Simulation summary

optB88-vdW//rev-vdW-DF2 predicts that the reaction MoCpN(CO)* → MoN(CO)* + (Cp)* on Mo(110) (remark: this method puts whole depositions too far uphill) has a reaction energy (each species adsorbed separately) of 0.46 eV.